DFT results

Crystal	Space group	System	Theory	Electronic density of states near the Fermi level (within about 0.4 eV) [states/eV per atom]
ordered W$_{0.25}$Mo$_{0.75}$P$_{1.5}$Sb$_{0.5}$	Cm	-	LDA	0.233
ordered La$_4$Si$_{0.5}$Ge$_{2.5}$	I$\bar{4}$	Ga$_\text{Ge}$ (site 2 of 2), 1 in every 10 substituted	PBEsol	0.710